According to DFT-r2SCAN, Sn2Pb3S2Te3 (Cm) (remark: doubtful) has a hole effective mass (harmonic mean over directions) of 0.142 m_e.

According to DFT-PBEsol, ScInCdSe3 (Cmcm) (remark: doubtful) has a hole effective mass (harmonic mean over directions) of 0.425 m_e.

At the DFT-PBEsol level, Al3PAsSb (C222, No. 21) shows a hole effective mass (harmonic mean over directions) of 0.240 m_e, a modulus of rigidity (Hill average) of 36.71 GPa, an aggregate Young's modulus Y (VRH) of 93.49 GPa, a Voigt-Reuss-Hill Poisson ratio ν_VRH of 0.273 and a Vickers hardness predicted by an empirical model of 5.544 GPa.

At the LDA (VWN) level, ScLaO2Te (I4mm, No. 107) shows a hole effective mass (harmonic mean over directions) of 0.475 m_e.

At the DFT-PBEsol level, RhKSSe (R3m, No. 160) shows a hole effective mass (harmonic mean over directions) of 1.320 m_e, a modulus of rigidity (Hill average) of 31.32 GPa, an aggregate Young's modulus Y (VRH) of 80.72 GPa, an elastic stiffness constant C11 of 125.5 GPa and an elastic stiffness constant C12 of 49.87 GPa.

At the TASK level, SrBiSbSnO6 (R3, No. 146) shows a hole effective mass (harmonic mean over directions) of 3.774 m_e.

According to DFT-PBEsol, La2CdPbO4Br2 (Amm2) (remark: doubtful) has a hole effective mass (harmonic mean over directions) of 1.731 m_e.

According to DFT (LDA), SrMg5P4 (P-3m1) has a hole effective mass (harmonic mean over directions) of 0.304 m_e.

According to DFT-PBEsol, Nb2Ca2O7 (C2/m, No. 12) (remark: doubtful) has a hole effective mass (harmonic mean over directions) of 1.783 m_e.

According to DFT-PBEsol, K2GeF6 (Fm-3m, No. 225) (remark: doubtful) has a hole effective mass (harmonic mean over directions) of 4.534 m_e.

According to DFT-PBEsol, Cd2GeO4 (I-42m) has a hole effective mass (harmonic mean over directions) of 2.234 m_e, a modulus of rigidity (Hill average) of 16.58 GPa, an aggregate Young's modulus Y (VRH) of 46.08 GPa, an elastic stiffness constant C11 of 108.2 GPa and an elastic stiffness constant C12 of 75.21 GPa.

At the DFT (LDA) level, SrAl2Ga2S7 (P-1) (remark: doubtful) shows a hole effective mass (harmonic mean over directions) of 1.014 m_e.